Task: estimate the DFT-PBEsol result for interfacial Ti at coincident Ru(0001)/TaN(0001) (WC type, N-terminated) (one solute atom per 1.01 nm², matched at 16:13 surface cells, rotated by 13.9°, TaN strained by 2.2% and 2.2%) (remark: not checked against measurements; an idealized interface, with no sites tried inside the TaN).
Answer: solute segregation energy to the lowest-energy site from a substitutional site in bulk Ru (negative if bound) -2.29 eV

Q: What does DFT-PBEsol give for Ge at the [1-100](11-24) STGB in hcp Ru (tilt axis [1-100], boundary plane (11-24)) (one solute atom per 0.65 nm²) (remark: the same calculation in r2SCAN missed its lab check)?
A: The solute segregation energy to the lowest-energy site from a substitutional site in bulk Ru (negative if bound) is -1.08 eV.

Q: What does RPBE give for magnesium at the coincidence-lattice interface of ruthenium (0001) with the titanium-terminated (111) face of TiN (one solute atom per 1.01 nm², matched at 16:13 surface cells, rotated by 13.9°, TiN strained by 0.3% and 0.3%) (remark: not checked against measurements; an idealized interface, with no sites tried inside the TiN)?
A: The solute segregation energy to the lowest-energy site from a substitutional site in bulk Ru (negative if bound) is -0.30 eV.

Q: What does DFT-r2SCAN give for Ge at the Ru(0001)/β-Si₃N₄(0001) coincidence interface (substituting for Ru 1.2 Å from the interface plane, one solute atom per 1.58 nm², matched at 25:3 surface cells, rotated by 30°, Si3N4 strained by 2.6% and 2.6%) (remark: not checked against measurements; an idealized interface, with no sites tried inside the Si3N4)?
A: The energy of the segregated solute minus that of the solute on a substitutional site in bulk Ru is -0.39 eV.

Task: estimate the DFT-r2SCAN result for Ge at the coincidence interface of Ru(0001) with bcc Ta(110) (one solute atom per 0.76 nm², matched at 6:5 surface cells, rotated by 19.5°, Ta strained by 0.2% and -1.8%) (remark: not checked against measurements; an idealized interface, with no sites tried inside the Ta).
Answer: solute segregation energy to the lowest-energy site from a substitutional site in bulk Ru (negative if bound) -0.55 eV